Calculated properties

When ZnTaNi2 [No. 123] is calculated with PET-OMat-S (machine-learned potential), the heat of formation is -0.23 eV/atom.
When Hf6WSi [No. 200] is calculated with SevenNet-0 (machine-learned potential), the heat of formation is -0.19 eV/atom.
When Li2CaGeSe4 [No. 121] is calculated with PET-OMat-S (machine-learned potential), the heat of formation is -1.08 eV/atom.
When Na3CaYSe4 [No. 215] is calculated with DFT (r2SCAN) (remark: doubtful: it includes the strain energy of another functional's geometry), the heat of formation is -1.49 eV/atom.
When CdZn2O3 [No. 156] is calculated with DFT-PBEsol, the heat of formation is -1.29 eV/atom.
When ZnGa3 [No. 65] is calculated with DFT (LDA) (remark: doubtful: it includes the strain energy of another functional's geometry), the heat of formation is 0.07 eV/atom.
When Hf3ZrO2Te2 [No. 156] is calculated with rSCAN (remark: doubtful: it includes the strain energy of another functional's geometry), the heat of formation is -1.40 eV/atom.
When Re3S5Se [No. 156] is calculated with DFT (LDA) (remark: doubtful: it includes the strain energy of another functional's geometry), the heat of formation is -0.38 eV/atom.
When Zr2MnIr2CuAl2 [No. 42] is calculated with GAM, the heat of formation is -0.45 eV/atom.
We ran rVV10 on C20H8S2 [No. 14] and found that its heat of formation is -0.04 eV/atom.
We ran AM05 on Hf4CrAlN2 [P-6m2] (remark: doubtful: it includes the strain energy of another functional's geometry) and found that its heat of formation is -0.87 eV/atom.
We ran DFT-PBEsol on Ti3FeTe6 [No. 148] and found that its heat of formation is -0.61 eV/atom.
When Hg5S3SeTe [No. 160] is calculated with optB88-vdW (remark: doubtful: it includes the strain energy of another functional's geometry), the heat of formation is -0.30 eV/atom.
We ran PET-OMAD-S (machine-learned potential) on Ti5W4Ir [P4/mmm] and found that its heat of formation is -0.16 eV/atom.
We ran DFT-PBEsol on BaVO3 [No. 65] and found that its heat of formation is -2.81 eV/atom.
We ran DFT (r2SCAN) on Ca2Fe2Ge2N [No. 12] (remark: doubtful: it includes the strain energy of another functional's geometry) and found that its heat of formation is -0.47 eV/atom.
We ran vdW-DF3-opt2 on Sc3CuPd [No. 10] and found that its heat of formation is -0.39 eV/atom.
We ran mBEEF on Zr5Sb [Cmmm] (remark: doubtful: it includes the strain energy of another functional's geometry) and found that its heat of formation is -0.31 eV/atom.
When antiperovskite FeCo3N is calculated with hybrid DFT (HSE06) (remark: doubtful: it includes the strain energy of another functional's geometry), the heat of formation is -0.07 eV/atom.
We ran PET-OMat-S (machine-learned potential) on TiPdNiAl [No. 187] and found that its heat of formation is -0.61 eV/atom.
We ran hybrid DFT (HSE06) on HgZn3Se4 [P-4m2] and found that its heat of formation is -0.72 eV/atom.
We ran optPBE-vdW on Ta4Si3P [R-3m] and found that its heat of formation is -0.12 eV/atom.
When SrAg2Sn3 [No. 191] is calculated with MS0, the heat of formation is -0.31 eV/atom.
When Au2AlInO4 [No. 166] is calculated with DFT (r2SCAN), the heat of formation is -1.53 eV/atom.